First-principles data

Y2FeCrO6(1 1 -3) in P21/c, monoclinic was studied in r2SCAN+U, where its surface formation energy equals 1.5 J/m².
Within r2SCAN, Pd5B(1 1 -1) in P21/c, monoclinic is found to have a surface formation energy of 1.6 J/m².
Within r2SCAN, UHfNb2C4(1 0 -1) in P2/m, monoclinic is found to have a surface formation energy of 1.8 J/m².
Within r2SCAN, PdCuZn3(1 1 0) in I4mm, tetragonal is found to have a surface formation energy of 1.1 J/m².
GdNiSb2(0 0 1) in P4/nmm, tetragonal was studied in r2SCAN, where its surface formation energy equals 0.8 J/m².
K2PbIn2O6(0 0 1) in C2/m, monoclinic was studied in r2SCAN, where its surface formation energy equals 0.5 J/m².
Within r2SCAN, Y2MgTe4(3 1 1) in Fd-3m, cubic is found to have a surface formation energy of 0.5 J/m².
Within r2SCAN, the (01-1) surface of TlAg23S8F8 in P1 (remark: perhaps lowered by a distortion) is found to have a surface formation energy of 0.3 J/m².
Within PBEsol, C15 CaPt2(3 1 1) is found to have a surface formation energy of 1.5 J/m².
BeGeAs2(1 0 0) in I-42d, tetragonal was studied in r2SCAN+rVV10, where its surface formation energy equals 1.1 J/m².
The (112) surface of HfRhCu2 in I4/mmm was studied in r2SCAN, where its surface formation energy equals 1.9 J/m².
Within r2SCAN, Sc2Hf3N4(2 0 -3) in C2/m, monoclinic is found to have a surface formation energy of 1.6 J/m².
cubic spinel ZnV2O4(2 1 0) was studied in r2SCAN, where its surface formation energy equals 1.7 J/m².
Within r2SCAN, Y2Ge(11-20) in P-62m, hexagonal is found to have a surface formation energy of 1.1 J/m².
Within r2SCAN+rVV10, Mg3Ni2Al9(0 1 0) in Immm, orthorhombic (non-spin-polarized) (remark: perhaps lowered by a distortion) is found to have a surface formation energy of 1.1 J/m².
Zr2As3Se(1 1 1) in P4mm, tetragonal was studied in PBEsol, where its surface formation energy equals 0.8 J/m².
AlGeO3(11-24) in P-31m, trigonal was studied in r2SCAN, where its surface formation energy equals 1.6 J/m².
ordered Cd0.2Zn0.8Se(2 1 0) in I-4, tetragonal was studied in r2SCAN+rVV10, where its surface formation energy equals 0.5 J/m².
Within r2SCAN, Sc4GaTe3(0 1 1) in P2/c, monoclinic is found to have a surface formation energy of 0.7 J/m².
Within r2SCAN, Cu3AsSeS3(0 1 0) in Cm, monoclinic is found to have a surface formation energy of 0.3 J/m².
The (001) surface of ScGeO in P4/nmm was studied in r2SCAN, where its surface formation energy equals 1.1 J/m².
Bi5Se8(1 0 0) in F-43m, cubic was studied in r2SCAN+rVV10, where its surface formation energy equals 0.2 J/m².
Mg7Tl5(3 1 -3) in C2/m, monoclinic was studied in r2SCAN+rVV10, where its surface formation energy equals 0.6 J/m².
Within r2SCAN, the (111) surface of LiB6 in Pm-3m is found to have a surface formation energy of 1.6 J/m².
Within r2SCAN, HfRhGe(20-21) in P-62m, hexagonal is found to have a surface formation energy of 1.8 J/m².
Pd3Al(2 1 1) in Pm-3m, cubic was studied in r2SCAN, where its surface formation energy equals 1.6 J/m².
Within r2SCAN, Hf2InB(0001) in P63/mmc, hexagonal is found to have a surface formation energy of 1.6 J/m².
Within r2SCAN+rVV10, La4O4S3(0 1 3) in Amm2, orthorhombic is found to have a surface formation energy of 0.9 J/m².
La2Ir2Si(1 1 -1) in C2/c, monoclinic was studied in LDA, where its surface formation energy equals 1.2 J/m².
Within r2SCAN, ThAl4C4(1 2 0) in I4/m, tetragonal is found to have a surface formation energy of 1.6 J/m².
La3VO6(1 3 1) in Cmc21, orthorhombic was studied in r2SCAN+U, where its surface formation energy equals 0.9 J/m².
The (01-14) surface of Zr3Co in P-3m1 was studied in r2SCAN (remark: perhaps lowered by a distortion), where its surface formation energy equals 1.4 J/m².